DFT results

Q: What does HSE06+D3 give for tetragonal SnZn2SiP4 (I-4)?
A: The total magnetic moment per atom is 0.00 μB per atom.

Task: estimate the DFT-r2SCAN result for monoclinic SnAl4Rb2Te8 (C2).
Answer: total magnetic moment per atom 0.00 μB per atom

Q: What does DFT-r2SCAN give for Cu3Sb (Fm-3m)?
A: The total magnetic moment per atom is 0.00 μB per atom.

Task: estimate the DFT-r2SCAN result for orthorhombic trisodium phosphide (Na3P) (Pmmn).
Answer: total magnetic moment per atom 0.00 μB per atom

Task: estimate the DFT-HSE06 result for tetragonal Al2Rh2Ru2TiZr (P-4m2).
Answer: total magnetic moment per atom 0.00 μB per atom

Q: What does HSEsol give for YCuZnAs2 (P3m1)?
A: The total magnetic moment per atom is 0.00 μB per atom.

Task: estimate the r²SCAN+U result for Na4NpO5 (I4/m).
Answer: total magnetic moment per atom 0.00 μB per atom

Q: What does r²SCAN+U give for trigonal FeMn2KO6 (P-31m) (remark: the magnetic order is undecided)?
A: The total magnetic moment per atom is 0.10 μB per atom.

Q: What does HSE06+D3 give for rhombohedral SnGeTe2 (R3m)?
A: The total magnetic moment per atom is 0.00 μB per atom.

Q: What does DFT-r2SCAN give for tetragonal Co2CaSi2 (I4/mmm)?
A: The total magnetic moment per atom is 0.00 μB per atom.

Q: What does r²SCAN+rVV10 give for InO (I4/mmm)?
A: The total magnetic moment per atom is 0.00 μB per atom.

Q: What does DFT-r2SCAN give for tetragonal zinc molybdenum oxide (ZnMoO4) (I-4)?
A: The total magnetic moment per atom is 0.00 μB per atom.

Task: estimate the r²SCAN+U result for tetragonal vanadium(IV) oxide (VO2) (P4/nmm).
Answer: total magnetic moment per atom 0.00 μB per atom

Task: estimate the r²SCAN+rVV10 result for LiBeP (Pnma).
Answer: total magnetic moment per atom 0.00 μB per atom

Task: estimate the DFT-r2SCAN result for hexagonal GaZnTm (P63mc) (remark: 4f moments left out).
Answer: total magnetic moment per atom 0.00 μB per atom

Task: estimate the DFT-r2SCAN result for hexagonal HgAu3 (P63/mmc).
Answer: total magnetic moment per atom 0.00 μB per atom

Task: estimate the DFT-r2SCAN result for orthorhombic GaNi8Co7 (Pmm2).
Answer: total magnetic moment per atom 1.11 μB per atom

Task: estimate the DFT-HSE06 result for orthorhombic CdCu2GeO4 (Pmn21).
Answer: total magnetic moment per atom 0.00 μB per atom

Q: What does r²SCAN+rVV10 give for trigonal Ge2SbAsSe2 (P3m1)?
A: The total magnetic moment per atom is 0.00 μB per atom.

Q: What does DFT-r2SCAN give for rhombohedral Zn3Mn3GeReN8 (R3m) (remark: the magnetic order is undecided)?
A: The total magnetic moment per atom is 0.25 μB per atom.

Task: estimate the DFT-r2SCAN result for rhombohedral Sc14LiNa6As7S14 (R-3).
Answer: total magnetic moment per atom 0.00 μB per atom

Q: What does r²SCAN+rVV10 give for monoclinic Zn2CdMgTe4 (Pm)?
A: The total magnetic moment per atom is 0.00 μB per atom.

Task: estimate the r²SCAN+rVV10 result for monoclinic Ni2Co3Hf5Li3Ge5 (C2).
Answer: total magnetic moment per atom 0.00 μB per atom

Task: estimate the DFT-r2SCAN result for CaHfZrN3 (P-3m1).
Answer: total magnetic moment per atom 0.00 μB per atom

Task: estimate the r²SCAN+rVV10 result for tetragonal GaAgCs2Br4Cl2 (I4/mmm).
Answer: total magnetic moment per atom 0.00 μB per atom

Q: What does PBE0 give for cubic erbium aluminium garnet (Er3Al5O12) (Ia-3d) (remark: 4f moments left out)?
A: The total magnetic moment per atom is 0.00 μB per atom.

Task: estimate the DFT-r2SCAN result for rhombohedral InBO2 (R3c).
Answer: total magnetic moment per atom 0.00 μB per atom

Task: estimate the DFT-r2SCAN result for Mg2PtGa (F-43m).
Answer: total magnetic moment per atom 0.00 μB per atom

Task: estimate the r²SCAN+U result for rhombohedral VSiO3 (R-3).
Answer: total magnetic moment per atom 0.00 μB per atom

Q: What does PBE0 give for hexagonal Ba2SiO3CN2 (P-62m)?
A: The total magnetic moment per atom is 0.00 μB per atom.

Task: estimate the DFT-r2SCAN result for Zr6Bi2P (P-62m).
Answer: total magnetic moment per atom 0.00 μB per atom

Q: What does DFT-r2SCAN give for rhombohedral Be4Au3Pd (R3)?
A: The total magnetic moment per atom is 0.00 μB per atom.